Task: estimate the RPBE//rev-vdW-DF2 result for the reaction Co(Me-amd)2* → Co(Me-amd)* + Me-amd* on Co/Si-terminated CoSi(100) precovered with 6.4 Cl per nm² (1.56 nm² cell, Me-amd: N,N'-dimethylacetamidinate) (remark: the barrier may be far too high, as the path may not begin at the reactant's lowest pose; no saddle, and the path may rise further; DFT didn't follow the whole path).
Answer: maximum energy along the proposed reaction path, relative to the gas-phase reactant 2.11 eV

Task: estimate the HSE06 at r2SCAN's lattice result for an oxygen vacancy defect neighboring a hydrogen interstitial defect in wurtzite beryllium monoxide (space group P6_3mc, no. 186) (Cs-symmetric defect, net charge -1).
Answer: average distance between the defect H atom and 2 neighboring Be atoms 1.369 angstrom

Q: What does r2SCAN+rVV10 give for (Li, Y) co-doped layered hexagonal ZnO with 8.33% Li and 8.33% Y on the cation sites, layers held flat (cell and ions relaxed to zero stress, single Zn40Li4Y4O48 SQS cell) (remark: not checked against measurements)?
A: The cell length a is 3.446 angstrom and the lattice constant c is 4.512 angstrom.

Q: What does HISS give for the Ga interstitial at the a-SiO2/a-InGaZnO4 interface, structural model 2 (0.5 Å into the amorphous InGaZnO4 from interface 2, bonded to 5 O at charge +3, bonded to 1 In + 3 O at charge +1) (remark: one site in one model; includes a wider rearrangement of the stack; the defect moves or rebonds away from this site; not converged with the cell's size; its depth differs with its charge; the same calculation in HSE06 missed its lab check)?
A: The spacing of the (q/q−1) and (q+1/q) charge transition levels, U_eff = ε(q/q−1) − ε(q+1/q), at q = +2 is -2.25 eV.

Q: What does HSE06 hybrid DFT give for Rh on Ga's site in CuAu-I ordered InGaAs2 (space group P-4m2) (net spin 1 μB at charge +1 and 2 μB at charge 0) (remark: the spin is unsure; such values missed their lab check)?
A: The Franck–Condon relaxation energy in charge state +1 after a vertical transition from charge state 0 is 0.13 eV, the Huang–Rhys factor S for relaxation in charge state +1 from the geometry of charge state 0 is 11, the effective phonon energy ħΩ in charge state +1, along the +1/0 configuration coordinate is 11 meV, the Franck–Condon relaxation energy in charge state 0 after a vertical transition from charge state +1 is 0.15 eV, the Huang–Rhys factor S for relaxation in charge state 0 from the geometry of charge state +1 is 11 and the effective phonon energy ħΩ in charge state 0, along the +1/0 configuration coordinate is 12 meV.

Q: What does DD-PBE0 on HSE06 geometries give for a substitutional molybdenum impurity at the zirconium site in monoclinic zirconium(IV) oxide (charge 0, spin 1, about C1 symmetry, nucleus: O with 1 Mo at 2.05 Å and 2 Zr at 2.06 to 2.13 Å, 2.05 Å from the atom with the most spin)?
A: The isotropic ¹⁷O hyperfine constant A_iso is 1.70 MHz, the A_dip(¹⁷O) (A∥ = A_iso + 2A_dip) is -3.00 MHz, the oxygen-17 quadrupole coupling constant (QCC) is -2.96 MHz and the spin-up minus spin-down electron count in the atom's Voronoi cell is 0.074 electrons.

Task: estimate the HISS result for a substitutional carbon impurity at the oxygen site in ordered Hf0.5Zr0.5O2 (space group Pc, no. 7) (O site, CN = 2 Hf + 2 Zr, ⟨d⟩ = 2.19 Å, M = 1 μB (q = +3) and 0 μB (q = +2)) (remark: it has rearranged away from the named sites; the host also self-traps holes; such values missed their lab check).
Answer: Eem for hole capture at q = +2 (vertical, if radiative) 2.34 eV and vertical photoionization energy for hole emission from charge state +3 4.77 eV

Task: estimate the harmonic transition-state theory on r2SCAN+rVV10//rev-vdW-DF2 result for bond cleavage in HCOOH* to yield COOH* and H* on Ir(211) with an acetylacetonate adlayer of 1.6 ligands nm⁻² (1.82 nm² cell, acac: acetylacetonate) (remark: the same calculation in rev-vdW-DF2 missed its lab check on clean surfaces' barriers; the layer rearranges into a lower form than its reference; the layer has a lower arrangement that the search missed; counts from the reactant's rearranged layer; the top may be too high, as its layer is in a higher form than the reactant's; the search may have missed a lower arrangement of the layer).
Answer: log₁₀ of the forward rate constant kf (s⁻¹) at 200 °C 10.7, log₁₀ of the forward rate constant kf (s⁻¹) at 300 °C 11.0 and log₁₀ of the forward rate constant kf (s⁻¹) at 400 °C 11.2

Task: estimate the PBEsol on HSE06 geometries result for a substitutional niobium impurity at the aluminum site in sapphire (aluminum(III) oxide) (charge -1, spin 3/2, about C3 symmetry, nucleus: Nb with 6 O at 2.11 to 2.16 Å, part of the defect and with the most spin) (remark: transition-metal guests' couplings missed their lab check; the orbital term is left out, and may be large).
Answer: anisotropic hyperfine constant b of ⁹³Nb (A∥ = a + 2b) 1.33 MHz

Task: estimate the r2SCAN+rVV10//rev-vdW-DF2 result for the reaction Rh(acac)(cod)(g) + 1/2 CH3OH(g) → Rh(s) + cod(g) + Hacac(g) + 1/2 HCHO(g) (Hacac: acetylacetone (enol), acac: acetylacetonate, cod: 1,5-cyclooctadiene) (remark: this method missed its lab check, putting depositions too far uphill).
Answer: electronic contribution to the reaction energy 0.74 eV, Gibbs free energy of reaction at 200 °C and 1 bar partial pressure of each gas -0.28 eV, Gibbs free energy of reaction at 300 °C and 1 bar partial pressure of each gas -0.48 eV and Gibbs free energy of reaction at 400 °C and 1 bar partial pressure of each gas -0.66 eV

Q: What does HSE06 hybrid DFT give for Si on Hf's site next to Y on Hf's site in HfO2 (space group Pca21) (in its lowest form at each charge) (remark: the pair may not be bound; not checked against measurements)?
A: The E_f(strained) − E_f(unstrained) for q = -3 at EF = E_VBM, hydrostatic ΔV/V0 = -1.5% is 338 meV, the E_f(strained) − E_f(unstrained) for q = -3 at EF = E_VBM, hydrostatic ΔV/V0 = +1.5% is -324 meV, the formation energy at -2% (001) biaxial strain relative to the unstrained crystal, charge state -3, Fermi level at the valence band maximum is 603 meV, the formation energy at +2% (001) biaxial strain relative to the unstrained crystal, charge state -3, Fermi level at the valence band maximum is -715 meV, the ΔE^f (q = -3, EF = Ev, σ ∥ [100], ε = -1%) is 52 meV and the ΔE^f (q = -3, EF = Ev, σ ∥ [100], ε = +1%) is -70 meV.

Q: What does ωB97M-V/SMD//B3LYP-D4 give for the aqueous oxidation of the Ge-Si bond of Ge(SiH3)(OH)F-SiH3 (a cluster model of SiGe) by peracetic acid (3 further explicit waters, etchant at 1 mol/L, multistep oxidation) (remark: this method missed its lab check; ωB97M-V's barriers for Ge and SiGe are far above those from measured etch rates)?
A: The gas-phase electronic term ΔE‡_gas of the Gibbs energy of activation at 25 °C is 1.2 kJ/mol, the continuum solvation correction ΔΔG_solv to the free-energy barrier at 25 °C is 6.0 kJ/mol, the ZPE contribution to ΔG‡ at 25 °C is 5.3 kJ/mol, the thermal enthalpy term ΔH‡_therm of the Gibbs energy of activation at 25 °C is -1.4 kJ/mol and the entropic contribution (−TΔS‡) to the Gibbs free energy of activation at 25 °C is 57.5 kJ/mol.

Task: estimate the HSE06 hybrid DFT result for H_i near the interface between amorphous Al2O3 and β-Ga2O3(-201) (0.2 Å into the β-Ga2O3 from interface 1, bonded to 1 O at charge +1, bonded to 3 Al at charge -1) (remark: one site in one model).
Answer: total spin magnetic moment (q = +1) 0.00 μ_B, d(H–O), shortest bond of the H atom, q = +1 0.966 angstrom and partial charge of the hydrogen atom from intrinsic atomic orbitals, charge state +1 0.40 e

Task: estimate the HSE06 on r2SCAN geometries result for an O atom (bonded to 1 In and 2 Ga; 3.60 Å from the defect) at interstitial H (charge -1; as a hydroxyl; nearest metals Ga at 2.3 Å, Ga at 2.5 Å, In at 2.5 Å, Ga at 2.9 Å and In at 3.0 Å) in a-In-Ga-O (cation ratio In:Ga = 1:2) (remark: such values missed their lab check; a learned potential made the glass; metals trap two of the electrons, and in HSE06 such forms are almost never as stable as charge +1; includes a lasting rearrangement of the glass).
Answer: C_Q(¹⁷O) 5.45 MHz

Task: estimate the r2SCAN meta-GGA result for an O atom (of a hydroxyl; neighbours Ga at 1.88 Å (which has 5 O), Zn at 1.90 Å (4 O); H at 0.989 Å; 0.99 Å from the defect) at interstitial H (charge +1; as a hydroxyl; nearest metals Ga at 2.4 Å, Zn at 2.5 Å, Zn at 2.6 Å, Ga at 2.7 Å and Ga at 3.0 Å) in amorphous Ga-Zn oxide (Ga:Zn = 2:1) (remark: such values missed their lab check; a learned potential made the glass; includes a lasting rearrangement of the glass).
Answer: C_Q(¹⁷O) 6.31 MHz and η (EFG) 0.41

Q: What does PBEsol on HSE06 geometries give for a substitutional boron impurity at the carbon site neighboring a substitutional beryllium impurity at the silicon site in 4H-carborundum (4H phase, S = 1/2 center at the Si h site and C k site, net charge 0 e, local symmetry close to Cs) (remark: this charge is never the stable one; probably depends on the cell's size)?
A: The spin population summed over all B atoms is 0.11 electrons, the spin population summed over all Be atoms is 0.01 electrons, the spin population summed over all C atoms is 0.75 electrons and the spin population summed over all Si atoms is 0.12 electrons.

Task: estimate the ωB97X-D3(BJ) result for the gas-phase protolysis PtH2(MeCp)(CH3) + H2 → PtH3(MeCp) + CH4.
Answer: change in entropy from reactants to products at 298 K and 1 bar 22.4 J/(mol K) and change in zero-point energy on reaction 14.6 kJ/mol

Task: estimate the HSE06 hybrid DFT result for a substitutional calcium impurity at the aluminum site neighboring a substitutional germanium impurity at the aluminum site in w-aluminium nitride (charge -1, spin 1/2, about C1 symmetry, nucleus: N with 3 Al at 1.86 to 1.87 Å and 1 Ge at 1.97 Å, 1.97 Å from the atom with the most spin) (remark: this charge is never the stable one).
Answer: ¹⁴N principal hyperfine coupling constant (smallest in magnitude) 62.7 MHz, ¹⁴N A-tensor eigenvalue of intermediate magnitude 62.9 MHz, A(¹⁴N) principal value (largest in magnitude) 84.0 MHz and part of the ¹⁴N hyperfine constant a_iso due to core-electron spin polarization -6.00 MHz

Q: What does r2SCAN+rVV10 give for the reaction O-TiI3* + H2O → O-TiI2(OH)* + HI (co-reactant's ligand exchange; following O-H* + TiI4 → O-TiI3* + HI; the grafted Ti is bonded to one O and one OH of the surface) on hydroxylated anatase TiO2(001), OH_t density = 4.7 nm⁻² (t = terminal) (1.28 nm² surface cell)?
A: The ΔZPE_ads before reaction is 0.11 eV and the change in zero-point energy from the separated reactants to the separated products is -0.08 eV.

Q: What does r2SCAN-D4/SMD//B3LYP-D4 with 12 explicit outer waters give for the aqueous redox couple [TiOCl3(H2O)2]⁻/[TiCl3(OH)(H2O)2]⁻, written as [TiOCl3(H2O)2]⁻ + H⁺ + e⁻ ⇌ [TiCl3(OH)(H2O)2]⁻ (remark: the method's mean absolute error on like measurements is 0.30 V)?
A: The standard electrode potential relative to the standard hydrogen electrode (SHE) is -0.32 V.

Q: What does HSE06 (relaxed in HSE06) give for self-trapped holes (a peroxide at charge +2) in amorphous Ga-Zn oxide (Ga:Zn = 1:1) (on atoms within a few angstroms of one oxygen site at the valence band top, originally bonded to gallium at 1.85 Å and zinc at 1.92 and 2.04 Å) (remark: a learned potential made the glass; not checked against measurements, and a related check on crystals missed; one site in one model)?
A: The (2+/0) level's depth below the conduction band minimum is 2.07 eV and the (2+/0) level relative to the valence band maximum is 1.10 eV.

Task: estimate the LAK ΔSCF on r2SCAN geometries result for the O atom (of those within 4 Å) whose 1s level changes most at an O vacancy (charge +2) in amorphous mixed oxide of indium, gallium and zinc in the atomic proportions 2:1:3 (remark: not checked against measurements; a learned potential made the glass; without the cell's charged background, about 0.2 eV higher per unit of positive charge; some sites include a lasting rearrangement of the glass).
Answer: O 1s core-level shift (CLS) averaged over 30 sites and referenced to the mean O binding energy in the defect-free film 0.35 eV, shift in O 1s core-electron binding energy (ΔCEBE) from the O average of the film without defects, minimum of 30 sites -0.61 eV, O 1s BE shift vs. the defect-free film's O mean (highest of 30 sites) 1.22 eV, mean O 1s binding-energy shift of the 3 sites coordinated by 3 In and 1 Zn, referenced to the mean for O in the defect-free film 0.27 eV, average O 1s binding energy shift of the 5 O atoms coordinated by 1 In, 1 Ga and 2 Zn, with respect to the O average in the defect-free film 0.59 eV and mean O 1s binding-energy shift of the 7 sites coordinated by 1 In and 3 Zn, referenced to the mean for O in the defect-free film 0.17 eV

Q: What does r2SCAN meta-GGA give for a substitutional copper impurity at the lanthanum site in hexagonal lanthanum sesquioxide (space group P-3m1, no. 164) (overall spin moment 0 μB when the defect charge is 0, 1 μB when it is -1) (remark: it has rearranged away from the named sites; the host also self-traps holes; such energies were too low in their lab check)?
A: The Eem for hole capture at q = -1 (vertical, if radiative) is 0.22 eV and the vertical photoionization energy for hole emission from charge state 0 is 2.37 eV.

Task: estimate the RPBE on r2SCAN geometries result for an Be atom inserted into amorphous W39Si23N38 (optimized from starting points in the largest free-volume pockets, avg. over sites) (remark: not checked against measurements; a learned potential made the glass; the glass settled further at some sites).
Answer: E_sol (ref. bulk Be) -0.61 eV